First-principles data

[HSE06] HgBeS2 (space group I-42d), (101) surface, terminated by half a plane of S, with Hg beneath, from the bulk band edges: ionization potential (IP) = 6.97 eV
[r2SCAN] SrCa2YS4 (space group P2/m), (100) surface, terminated by half a plane of Ca, with 2 S beneath: work function = 2.95 eV
[r2SCAN] KZn(HPO4)(H2PO4)·H2O (space group P-1), (100) surface, H-terminated, with O (out of HO2), HO (out of HO2) and HO beneath: calculated Eg(surface) = 4.99 eV
[r2SCAN] Ba8In8O19 (space group Cm), (110) surface, ending in Ba over O and In2O3, from the bulk band edges: electron affinity χ = 1.96 eV